- Cu3FeNa4O8 (R-3m), element: Cu: r2SCAN+U main component V_zz of the copper EFG tensor 0.87 10²¹ V/m², EFG asymmetry parameter η at Cu 0.78, quadrupolar coupling constant C_Q of copper-63 4.64 MHz, quadrupole resonance frequency ν_NQR of ⁶³Cu 2.54 MHz